DFT results

We ran r2SCAN+rVV10 on adsorbed Zn cluster of size n = 4 on Si(111) whose top Si atoms each carry one H (most stable isomer lying flat on the surface) and found that its minimum Zn–Zn distance within the cluster is 2.61 Å, its d$_{min}$(H_surf) is 2.31 Å, its net Bader charge of the cluster is 0.16 e, its Hirshfeld-partitioned net spin moment on the supported cluster is 0.0 μ_B and its cluster–substrate binding energy excluding the relaxation of the detached cluster (positive = bound) is 0.73 eV. We ran r2SCAN+rVV10 on Zn_3/m-HfO$_{2}$($\bar{1}$11) (clean surface) (most stable three-dimensional or standing geometry) and found that its minimum Zn–Zn distance within the cluster is 2.56 Å, its d$_{min}$(O_surf) is 2.01 Å, its net Bader charge of the cluster is 0.15 e, its Hirshfeld-partitioned net spin moment on the supported cluster is 0.0 μ_B and its cluster–substrate binding energy excluding the relaxation of the detached cluster (positive = bound) is 1.19 eV.